{"compound": "wurtzite gallium(III) nitride", "space_group": "No. 186", "system": "Fe on the Ga site adjacent to an interstitial H atom (Fe_Ga–Hᵢ), charge +1, spin 5/2, about C3v symmetry, nucleus: N with 1 Fe at 1.91 Å and 3 Ga at 1.95 to 1.99 Å, 1.91 Å from the atom with the most spin, mean of 3 alike", "method": "PBEsol on HSE06 geometries", "isotropic hyperfine parameter A_iso of ¹⁴N [MHz]": 3.11, "¹⁴N dipolar HFCC A_dip (A∥ = A_iso + 2A_dip) [MHz]": 0.76, "¹⁴N NQCC [MHz]": -0.87, "atomic spin population (Voronoi partitioning) [electrons]": 0.238}
{"compound": "tetragonal Al₃Ti (titanium trialuminide)", "space_group": "No. 139", "system": "Cu on the Al site (Cu_Al), the 4d Al site, D022 structure", "method": "RPBE + defect scattering theory", "remark": "not checked against measurements", "direction-averaged residual resistivity per atomic percent in the dilute limit [μΩ cm per at.%]": 5.78}
{"compound": "pristine (10-10) facet of β-phase Si₃N₄", "system": "etch step HCl(g) → Cl (on 1 Si) + H (on 1 N) (HCl splitting its H-Cl bond, starting over Si and N), 1.32 nm² cell", "method": "r²SCAN+rVV10", "remark": "not checked against measurements", "energy of adsorption before reaction (negative = favourable) [eV]": -0.66}
{"compound": "one Sb atom on free-standing monolayer 1H-TaS2 with one Ta vacancy", "method": "RPBE on rev-vdW-DF2 geometries", "remark": "not checked against measurements; leaving the opening costs more", "through-plane migration barrier across the sheet from the deepest site [eV]": 1.20}
{"compound": "methyl-terminated amorphous SiO₂ with residual OH (2.8 Si-CH₃ and 1.4 OH per nm²), a model of SiOCH", "system": "acetylacetone (enol) adsorbed, 1.45 nm² cell", "method": "transition-state theory on ωB97M-V//r²SCAN+rVV10", "remark": "not checked against measurements; one patch of a glass that a learned potential made; the slab may have a lower form", "molecular desorption activation energy from the local Arrhenius slope at 250 °C [eV]": 0.76, "log10[k_des,mol (s⁻¹)] at 150 °C": 8.5, "log10[k_des,mol (s⁻¹)] at 250 °C": 10.2, "log10[k_des,mol (s⁻¹)] at 350 °C": 11.4, "log10[k_des,mol (s⁻¹)] at 450 °C": 12.2}
{"compound": "gas-phase reaction e + SiClBrI → SiBrI + Cl⁺ + 2e", "method": "r²SCAN-D4//ωB97X-D3(BJ)", "remark": "not checked against measurements", "0 K thermochemical limit for the reaction [eV]": 16.20}
{"compound": "gaseous methoxo(methyl)bis(methylcyclopentadienyl)hafnium (Hf(MeCp)2Me(OMe))", "system": "O atom (bonded to C and Hf), isolated molecule", "method": "HSE06 ΔSCF on r²SCAN+rVV10 geometries", "remark": "its lab check passed, but lacked some of these elements", "O 1s photoelectron peak position on a vacuum-referenced binding-energy scale calibrated with one experimental line [eV]": 536.35, "oxygen 1s core-electron binding energy shift (ΔCEBE) from O bonded to 2 H in gaseous H₂O [eV]": -3.55}
{"compound": "the gas-phase dissociative ionization e⁻ + CF3CHF → CF3⁺ + CHF + 2 e⁻", "system": "parent molecule: 1,2,2,2-tetrafluoroethyl radical", "method": "ωB97M-V//ωB97X-D3(BJ)", "remark": "not checked against measurements", "0 K thermochemical limit for the reaction [eV]": 12.79}
{"compound": "an isolated pair of neutral Pd and Hg atoms", "system": "lowest electronic state found, positive if the Hg end is positive", "method": "scalar-relativistic r²SCAN", "dipole moment at R = 0.9 Å [D]": 1.37, "dipole moment at R = 1 Å [D]": -0.83, "dipole moment at R = 1.1 Å [D]": -0.99, "dipole moment at R = 1.2 Å [D]": -0.80, "dipole moment at R = 1.3 Å [D]": 1.03, "dipole moment at R = 1.4 Å [D]": 0.91}
{"compound": "clean monoclinic HfO₂(-111) surface", "system": "band of the antisymmetric Hf-O stretch of O bonded to three Hf (mixed with the skeletal bend at Hf bonded to seven O; one mode per cell) at the reacting site after the step HfCl4 → HfCl3* + Cl*, 1.3 nm² cell", "method": "r²SCAN+rVV10", "remark": "not checked against measurements; the product may have lower forms", "IR band intensity per simulation cell (electric field along the surface normal) [km/mol]": 84}
{"compound": "hydrogen interstitial (H_i) in amorphous Ga-Zn oxide with Ga:Zn = 1:5", "method": "DD-PBE0", "remark": "a learned potential made the glass; not checked against measurements; some of its traps are shallow in r2SCAN, and may ionise in a larger cell", "site-to-site standard deviation of the energy difference between the OH configuration with two adjacent trapped electrons and the hydride configuration (q = -1) [eV]": 0.26}
{"compound": "Sc single atom + V_S(top) in free-standing 1H-TaS₂ monolayer", "system": "where it lands from below", "method": "rev-vdW-DF2", "q_Bader(Sc) [e]": 1.57, "Hirshfeld spin population of Sc, N↑ − N↓ [μ_B]": 0.00, "total magnetization [μ_B]": 0, "distance of closest approach between Sc and S atoms [Å]": 2.32, "distance of closest approach between Sc and Ta atoms [Å]": 3.26}
{"compound": "cubic Cu (copper)", "space_group": "No. 225", "system": "N interstitial at the (111) ISF", "method": "PBEsol on r²SCAN geometries", "remark": "not checked against measurements", "E_seg at the most favorable fault site, negative for attraction to the fault [eV]": -0.230}
{"compound": "BaPt5", "space_group": "P6/mmm", "system": "r2SCAN structure", "method": "LAK + Boltzmann transport with a constant mean free path", "remark": "the same calculation in r2SCAN missed its lab check; the mean Hall coefficient's sign depends on the scattering that is assumed; may not be converged", "ordinary RH at 295 K (H ∥ a, low-field limit, negative if electron-like) [×10⁻¹⁰ m³/C]": -0.688, "weak-field ordinary Hall constant at 295 K for a c-axis field (positive if hole-like) [×10⁻¹⁰ m³/C]": 1.50, "ordinary Hall effect (OHE) coefficient averaged over orientations at 295 K (weak field, negative for electrons) [×10⁻¹⁰ m³/C]": 0.040}
{"compound": "barium-doped ZrO₂ in the polar Pca2_1 phase, Ba on 3.12% of cation sites with compensating V_O on 1.56% of O sites", "system": "(001) film at +2% biaxial strain, one quasi-random Zr31BaO63 cell, uniform polarization reversal through the tetragonal structure", "method": "r²SCAN+rVV10", "remark": "the tetragonal structure is no minimum here, so the path may pass by others", "transition-state cell volume normalised by the number of cation sites [Å³]": 35.40, "computed band gap (at the transition state) [eV]": 4.08}
{"compound": "gaseous Mo(EtCp)(CO)2(NO)⁺", "system": "doublet, cation of: dicarbonyl(ethylcyclopentadienyl)(nitrosyl)molybdenum", "method": "ωB97X-D3(BJ)", "minimum C-Mo-N angle [deg]": 91, "largest ∠C–Mo–N [deg]": 93, "EtCp-Mo-N angle [degrees]": 125}
{"compound": "clean Si(001)-2x1, rebonded SB-stepped", "system": "reaction BH3(g) → BH2* + H* (dissociative adsorption) at two neighbouring rebonded atoms at a step's foot (bare Si and bare Si), 4.73 nm² cell", "method": "rev-vdW-DF2//r²SCAN+rVV10", "remark": "not checked against measurements; other bonds change too; the steps were kept buckled, though a level form with spins is lower in some methods", "ΔE_ads before reaction (negative if bound) [eV]": -1.46}
{"compound": "a single Cu adatom on W(110) with Bi in a quarter of its top layer", "method": "r²SCAN+rVV10", "remark": "the adatom is metastable, as it's lower once it enters or rearranges the surface; probably depends on the cell's size; the added element's arrangement is assumed", "energy change on exchange with a surface atom [eV]": -1.185}
{"compound": "one Ir atom on free-standing pristine graphene, at 6% biaxial tension", "method": "HSE06+rVV10 on r²SCAN+rVV10 geometries", "remark": "not checked against measurements", "penetration barrier through the sheet from the landing site [eV]": 2.49}
{"compound": "gaseous As(SMe)3", "method": "PBE0-D3(BJ)", "magnitude of the dipole moment [D]": 0.78, "energy of the highest-lying occupied molecular orbital [eV]": -6.59, "computed HOMO/LUMO gap, ΔEH-L [eV]": 5.61, "E_ZPE [kJ mol⁻¹]": 309.2, "standard molar entropy at 298 K [J/(mol K)]": 465, "harmonic frequency of the mode with the highest IR intensity [cm^-1]": 3058}
{"compound": "C interstitial near the SiO₂/4H-SiC(11-20) interface", "system": "0.9 Å into the amorphous SiO2 from interface 1, bonded to 1 C + 2 Si at charge +2, bonded to 1 C + 2 Si at charge -2, Fermi level at the VBM of 4H-SiC, against graphite", "method": "HSE06", "remark": "one site in one model; its depth differs with its charge; not checked against measurements", "ΔEf, charge state +2 [eV]": 3.15}
{"compound": "orthorhombic HfGa", "space_group": "No. 57", "system": "r2SCAN structure, axes c < b < a", "method": "LAK + Boltzmann transport with a constant mean free path", "remark": "not checked against measurements", "transverse ordinary magnetoresistance Δρ/ρ0 (three-axis mean, B × mean free path = 100 T·nm) [%]": 2.4, "transverse ordinary magnetoresistance Δρ/ρ0 (three-axis mean, B × mean free path = 1000 T·nm) [%]": 62, "longitudinal orbital MR ratio [ρ(B) − ρ(0)]/ρ(0) at Bℓ = 100 T nm, three-axis mean [%]": 1.1, "longitudinal orbital MR ratio [ρ(B) − ρ(0)]/ρ(0) at Bℓ = 1000 T nm, three-axis mean [%]": 17}
{"compound": "amorphous Ga2O3", "system": "Ga atom (bonded to 4 O; 3.79 Å from the defect) at an O vacancy holding one H (charge +1; as H on metal; the missing O was bonded to 3 Ga; nearest metals Ga at 1.8 Å, Ga at 1.9 Å, Ga at 2.4 Å, Ga at 3.3 Å and Ga at 3.6 Å)", "method": "r2SCAN", "remark": "such values missed their lab check; a learned potential made the glass; the sign means little, as η is near 1", "⁷¹Ga quadrupole coupling constant (C_Q) [MHz]": 19.1, "quadrupole asymmetry parameter η": 0.99}
{"compound": "Ta(HCl)(NH₂)* → Ta(NH₂)* + HCl* on the N-terminated ε-TaN(10-11) surface", "method": "rev-vdW-DF2", "remark": "freeing the products takes more than this barrier; the barrier may be far too high, as the path may not begin at the reactant's lowest pose; a reactant or product has no intact minimum; further bonds break past the saddle", "Ta-Cl separation at the saddle point for the dissociating bond [Å]": 2.81, "absolute value of the transition-state imaginary frequency, frozen slab [cm^-1]": 23, "q_Bader(ads) at the TS [e]": -0.07, "ZPVE correction to the forward barrier height [eV]": -0.03}